DFT results

La4Sn2O (space group I4/mmm, no. 139)
functional: LAK
remark: doubtful: it includes the strain energy of another functional's geometry
formation energy per atom: -1.4 eV atom⁻¹

La6GeSb2 (space group Amm2, no. 38)
functional: mBEEF
remark: doubtful: it includes the strain energy of another functional's geometry
formation energy per atom: -0.9 eV atom⁻¹

HfSe2 (space group P63/mmc)
functional: optPBE-vdW
formation energy per atom: -1.2 eV atom⁻¹

Zr2VReGe2 (space group P-4m2, no. 115)
functional: DFT-r2SCAN
formation energy per atom: -0.6 eV atom⁻¹

Ta2IrO6 (space group P-3m1, no. 164)
functional: rMS-RPBEl
formation energy per atom: -1.5 eV atom⁻¹

ordered Sn0.375Ge0.4375Si0.1875 (space group Pm, no. 6)
functional: DFT-r2SCAN
formation energy per atom: 0.1 eV atom⁻¹

Cu2PbSe2Te (space group Imm2, no. 44)
functional: r²SCAN-L
remark: doubtful: it includes the strain energy of another functional's geometry
formation energy per atom: -0.2 eV atom⁻¹

MnPtTe (space group R3m, no. 160)
functional: DFT-PBEsol
formation energy per atom: -0.1 eV atom⁻¹

HfZrTiS6 (space group Cm, no. 8)
functional: rev-vdW-DF2
formation energy per atom: -1.6 eV atom⁻¹

LaCdPO (space group R-3m, no. 166)
functional: SevenNet-0 (machine-learned potential)
formation energy per atom: -1.8 eV atom⁻¹

Mg3Pd4Al2 (space group P-3m1)
functional: DFT-HSE06
remark: doubtful: it includes the strain energy of another functional's geometry
formation energy per atom: -0.9 eV atom⁻¹

Ca5Ga4Pb (space group P4/mmm, no. 123)
functional: DFT-PBEsol
formation energy per atom: -0.5 eV atom⁻¹

Ge4Si3 (space group R3m, no. 160)
functional: SevenNet-0 (machine-learned potential)
formation energy per atom: 0.0 eV atom⁻¹

MgSn3O4 (space group P4mm)
functional: rev-vdW-DF2
formation energy per atom: -1.7 eV atom⁻¹

BaLi2GeSSe3 (space group P1, no. 1)
functional: DFT (LDA)
remark: doubtful: it includes the strain energy of another functional's geometry
formation energy per atom: -1.3 eV atom⁻¹

BaAg2Ga (space group R-3m, no. 166)
functional: optB86b-vdW
formation energy per atom: -0.3 eV atom⁻¹